Simulation summary

| Formula | Symmetry | Theory | Mean distance between the zirconium site and the 7 closest atoms [angstrom] |
|---|---|---|---|
| ordered Hf$_{0.5}$Zr$_{0.5}$O$_{2}$ | P2$_{1}$/m | r2SCAN | 2.167 |